Calculated properties

At the r2SCAN level, beryllium on the indium sublattice at the In core of an undissociated 60° perfect dislocation in InP in #216 (Burgers vector 1/2⟨110⟩, line along ⟨110⟩, glide plane (111), core structure: glide set, with a 5/7 ring and a single period, one defect per 16.7 Å of line) (remark: not checked against measurements; includes the potential of a charged line, which depends on the cell) shows a +1/-1 charge-state transition energy at the dislocation core, referenced to the bulk valence band edge of 0.28 eV.